Computed values

Formula; Space group; Method; Remark; Result
V2CrTe6; C2/m, #12; r2SCAN+rVV10; -; "DOS near E_F (about ±0.2 eV) 0.518 states/eV per atom; spin polarization ratio near the Fermi energy 51.50 %; highest spin magnetic moment among all atomic sites 3.114 μB"
Mn7Ni; I4/mmm; r2SCAN meta-GGA; "not the ground state; doubtful"; "mass density 8.832 g/cm^3; ⟨d_NN⟩ 2.434 Å; unit-cell edge length a 3.496 Å; unit cell dimension c 13.63 Å; first-shell ⟨d⟩ at the Mn site 2.575 Å"